Simulation summary

PW91 gives hexagonal HfB2 an electronic density of states near the Fermi level (within about 0.2 eV) of 0.097 states/eV per atom.
AM05 predicts that In3GaAsBi3 (Pmm2) has an electronic density of states near the Fermi level (within about 0.2 eV) of 0.096 states/eV per atom.
LAK predicts that ZrNbCN (R3m) (at 5 GPa) has an electronic density of states near the Fermi level (within about 0.2 eV) of 0.315 states/eV per atom and an average electron speed at the Fermi level of 6.878 10⁵ m/s.
DFT-LDA gives IrMg3 (P63/mmc) an electronic density of states near the Fermi level (within about 0.2 eV) of 0.356 states/eV per atom.
GGA-PBEsol gives SnGe7 (R3m) (-1.5% biaxial strain in the (0001) plane) an electronic density of states near the Fermi level (within about 0.2 eV) of 0.062 states/eV per atom, an E_strained − E_unstrained of 5.293 meV/atom and a mean biaxial stress (tension positive) of -2.238 GPa.
r2SCAN meta-GGA gives CrMoSi2 (P21) (-0.8% biaxial strain in the (100) plane) an electronic density of states near the Fermi level (within about 0.2 eV) of 0.803 states/eV per atom, an E_strained − E_unstrained of 2.381 meV/atom and a mean biaxial stress (tension positive) of -3.699 GPa.
BLYP gives Ti3TaSi2Ge2 (Pmmm) an electronic density of states near the Fermi level (within about 0.2 eV) of 0.619 states/eV per atom.
GGA-PBEsol gives a two-dimensional (2D) nanosheet of TiOCl an electronic density of states near the Fermi level (within about 0.2 eV) of 0.485 states/eV per atom.